According to r²SCAN, ZrMnGe(1 0 0) (I4/mmm, no. 139) (11.3 Å film) has a mean distance to the closest neighbouring atom of 2.685 Å, a distance between the top and bottom atomic planes of the slab of 9.943 Å and a shortest nearest-neighbor distance of 2.607 Å.
At the r²SCAN level, PdPtAs4(0 0 1) (P21/c, no. 14) (6.0 Å film) shows a mean distance to the closest neighbouring atom of 2.404 Å, a distance between the top and bottom atomic planes of the slab of 4.212 Å and a shortest nearest-neighbor distance of 2.388 Å.